{"formula": "rhombohedral Hf2Zr2CN3", "sg": "No. 166", "xc": "GGA-PBEsol", "density of states within about 0.4 eV of the Fermi energy [states/eV per atom]": 0.278}